With r2SCAN+D3(BJ), we obtain for CaTl2O2 [R-3m] a lowest optical phonon at the zone centre (negative if imaginary) of 35.64 cm⁻¹, a mean lattice thermal conductivity at 300 K of 3.955 W/(m K), a lattice thermal conductivity across the c axis at 300 K of 5.344 W/(m K), a lattice thermal conductivity along the c axis at 300 K of 1.178 W/(m K) and a mean lattice thermal conductivity at 300 K with a single isotope of each element of 3.981 W/(m K).